First-principles data

Ir2TaMg (P4/mmm, #123) | DFT (PBEsol) (remark: without LO-TO splitting) | highest Γ-point phonon frequency: 311 cm^-1
MgCdSc8Zr2 (I4/mmm), -0.8% biaxial strain in the (110) plane | r2SCAN meta-GGA (remark: without LO-TO splitting) | highest Γ-point phonon frequency: 270 cm^-1
PdPtGe4 (P4/mmm, #123), in the PtPdSn4 lattice | PET-OMAD-S (machine-learned potential) (remark: without LO-TO splitting) | highest Γ-point phonon frequency: 109 cm^-1
Cu3Ti (Pmmn, #59), uniaxial strain ∥ [010]: -2% | PET-OMAD-S (machine-learned potential) (remark: without LO-TO splitting) | highest Γ-point phonon frequency: 268 cm^-1
AlGa4P4As (I-4m2, #119) | DFT (PBEsol) (remark: without LO-TO splitting) | highest Γ-point phonon frequency: 448 cm^-1
MgHfF6 (R-3) | r2SCAN meta-GGA (remark: without LO-TO splitting) | highest Γ-point phonon frequency: 668 cm^-1
VTa2Mo (P4/mmm) | DFT (PBEsol) (remark: without LO-TO splitting) | highest Γ-point phonon frequency: 263 cm^-1
Zn4CuHf (P6/mmm, #191) | DFT (PBEsol) (remark: without LO-TO splitting) | highest Γ-point phonon frequency: 242 cm^-1
RbAgNa2SeS (Imm2) | MACE-MPA-0 (machine-learned potential) (remark: without LO-TO splitting) | highest Γ-point phonon frequency: 246 cm^-1
AgGaCl3Br (P1), -1% uniaxial strain along [100] | DFT (PBEsol) (remark: without LO-TO splitting) | highest Γ-point phonon frequency: 353 cm^-1
InSbS3 (C2/m), +1% biaxial strain in the (100) plane, other dimensions held | PET-MAD-S 1.6+D3(BJ) (machine-learned potential) (remark: without LO-TO splitting) | highest Γ-point phonon frequency: 317 cm^-1
ZnCdMg2S4 (R3m, #160) | DFT (PBEsol) (remark: without LO-TO splitting) | highest Γ-point phonon frequency: 396 cm^-1